With HSE, we obtain for NbRh (space group P2/m) (at 12 gigapascals) a density of states within about 0.2 eV of the Fermi energy of 0.758 states/eV per atom.

Experiment gives Ag2S (α, monoclinic, P21/c) a density of 7.3 g/cm³. Calculations on Ag2S (space group Cmcm) with GGA-PBEsol yield an a-axis lattice constant of 4.653 Å, a cell length b of 6.933 Å, a c-axis length of 7.211 Å, a crystal density of 7.076 g/cc and a mean NN distance of 2.418 Å.